Computed values

When the reaction between surface-bound ZnI and H that leaves Zn and HI adsorbed on the (111) plane of copper is calculated with RPBE//rev-vdW-DF2 (remark: a lower minimum lies just before the saddle; only an estimate, as no saddle converged), the Ea relative to separately adsorbed reactants is 1.75 eV.

When the reaction Al(CH3CH(CH2)CH3)3* + ScCp2Cl* → Al(CH3CH(CH2)CH3)3Cl* + ScCp2* on Al/Sc-terminated Al3Sc(111) is calculated with rev-vdW-DF2 (remark: this method missed its lab check; the path may rise further; only an estimate, as no saddle converged), the Ea relative to separately adsorbed reactants is 0.65 eV.

We ran optB88-vdW//rev-vdW-DF2 on the reaction MoO2(NH)Br2* + H* → MoO2(NH)Br* + HBr* on Mo/N-terminated β-Mo2N(001) (remark: the same calculation in rev-vdW-DF2 missed its lab check; close to its periodic image, so may depend on the cell's size; only an estimate, as no saddle converged) and found that its Ea relative to separately adsorbed reactants is 1.60 eV.

We ran RPBE//rev-vdW-DF2 on the reaction Ni(Me-amd)* + H* → Ni* + HMe-amd* on Ni/Si-terminated NiSi(111) (HMe-amd: N,N'-dimethylacetamidine, Me-amd: N,N'-dimethylacetamidinate) (remark: the saddle is only one stage's, and another may be higher; DFT didn't follow the whole path) and found that its Ea relative to separately adsorbed reactants is 1.58 eV.

When the reaction HCOOH* + F* → HCOO* + HF* on Ir(111) is calculated with optB88-vdW//rev-vdW-DF2 (remark: the same calculation in rev-vdW-DF2 missed its lab check; a lower minimum lies just before the saddle; the top lies below the separated reactants or products), the Ea relative to separately adsorbed reactants is -0.20 eV.

We ran r2SCAN+rVV10//rev-vdW-DF2 on cyclo[C(CHC)CH(O)CHCCHCH]* + O* → cyclo[C(CHC)CH(O)CHCCCH]* + OH* on Ru(10-11) (remark: the same calculation in rev-vdW-DF2 missed its lab check) and found that its Ea relative to separately adsorbed reactants is 1.98 eV.

We ran rev-vdW-DF2 on the reaction Al(CH3CH(CH2)CH3)3Cl* + Cu* → Al(CH3CH(CH2)CH3)2Cl* + Cu(CH3CH(CH2)CH3)* on Al-terminated θ-CuAl2(001) (remark: this method missed its lab check; the surface itself rearranges; the saddle is only one stage's, and another may be higher; DFT didn't follow the whole path; the saddle is mainly another motion than the bond's breaking) and found that its Ea relative to separately adsorbed reactants is 0.42 eV.

We ran r2SCAN+rVV10//rev-vdW-DF2 on the step TaF2* + H* → TaF* + HF* on Al3Ta(110) with Al termination (remark: the same calculation in rev-vdW-DF2 missed its lab check; the saddle is only one stage's, and another may be higher; DFT didn't follow the whole path) and found that its Ea relative to separately adsorbed reactants is 1.90 eV.

We ran optB88-vdW//rev-vdW-DF2 on the reaction Ta(N(CH3)2)4N* + H* → Ta(N(CH3)2)3N* + HN(CH3)2* on N-terminated ε-TaN(10-11) (remark: the same calculation in rev-vdW-DF2 missed its lab check) and found that its Ea relative to separately adsorbed reactants is 2.24 eV.

When the reaction CH3C(O)2CHC(CH2)O* + O* → CH3C(O)2CHC(CH)O* + OH* on Mo(110) is calculated with optB88-vdW//rev-vdW-DF2 (remark: the same calculation in rev-vdW-DF2 missed its lab check), the Ea relative to separately adsorbed reactants is 1.59 eV.

When the reaction MoO2Cl2* + SiH3* → MoO2Cl* + SiH3Cl* on Mo/Si-terminated tetragonal MoSi2(110) is calculated with r2SCAN+rVV10//rev-vdW-DF2 (remark: the same calculation in rev-vdW-DF2 missed its lab check), the Ea relative to separately adsorbed reactants is 0.78 eV.

When Ni(acac)2 + O → Ni(CH3C(O)CHC(CH2)O)(acac) + OH (all species adsorbed on Ni(111)) (acac: acetylacetonate) is calculated with RPBE//rev-vdW-DF2 (remark: the barrier may be too low, as DFT didn't follow the whole path), the Ea relative to separately adsorbed reactants is 0.69 eV.

When the reaction Ni(iPr-amd)* + H* → Ni* + HiPr-amd* on Al/Ni-terminated NiAl(110) (HiPr-amd: N,N'-diisopropylacetamidine, iPr-amd: N,N'-diisopropylacetamidinate) is calculated with rev-vdW-DF2 (remark: this method missed its lab check; the saddle is only one stage's, and another may be higher; a much lower path may exist; DFT didn't follow the whole path), the Ea relative to separately adsorbed reactants is 1.47 eV.

We ran optB88-vdW//rev-vdW-DF2 on the reaction Rh(EtCp)(chd)* + O* → Rh(chd)* + cyclo[C(CH2CH3)(O)CHCHCHCH]* on Rh(111) (chd: 1,3-cyclohexadiene) (remark: the same calculation in rev-vdW-DF2 missed its lab check; the path may rise further; a lower path, on which other bonds change too, may exist; only an estimate, as no saddle converged) and found that its Ea relative to separately adsorbed reactants is 0.77 eV.

We ran optB88-vdW//rev-vdW-DF2 on the step MoF6* + H* → MoF5* + HF* on Mo5Si3(110) with Si termination (remark: the same calculation in rev-vdW-DF2 missed its lab check; a much lower path may exist; DFT didn't follow the whole path) and found that its Ea relative to separately adsorbed reactants is 1.74 eV.

When Al(CH3CH(CH2)CH3)2 + RhF6 → Al(CH3CH(CH2)CH3)2F + RhF5 (all species adsorbed, RhAl(110), Al/Rh termination) is calculated with rev-vdW-DF2 (remark: this method missed its lab check; a lower minimum lies just before the saddle; further bonds break past the saddle; the top lies below the separated reactants or products), the Ea relative to separately adsorbed reactants is -1.25 eV.